DFT results

| Compound | Space group | System | Method | Result |
|---|---|---|---|---|
| Hf2InC MAX phase | P63/mmc | Ta substituting for Hf, 25% Ta | r2SCAN meta-GGA | a 3.263 angstrom; lattice parameter c 14.70 angstrom; mean dopant-site bond length (CN = 3) 2.216 angstrom; relative change in volume per atom -3.367 % |
| orthorhombic Ba2SiO4 | Pnma | Ge substituting for Si, 1 in 4 | HSE06 hybrid DFT | a 7.517 angstrom; lattice parameter b 5.844 angstrom; lattice parameter c 10.37 angstrom; mean dopant-site bond length (CN = 4) 1.750 angstrom; relative change in volume per atom 1.584 % |
| TiCu3Zn4 | P4/mmm | Fe substituting for Cu (site 3 of 3), 1 in 12 | DFT (PBEsol) | a 3.956 angstrom; lattice parameter c 6.655 angstrom; mean dopant-site bond length (CN = 12) 2.623 angstrom; relative change in volume per atom -0.033 % |
| In6P2As3Sb | P-4m2, No. 115 | Sn_Sb, substituted fraction x = 1/4 | r2SCAN meta-GGA | a 4.308 angstrom; lattice parameter c 18.50 angstrom; mean dopant-site bond length (CN = 4) 2.788 angstrom; relative change in volume per atom 0.076 % |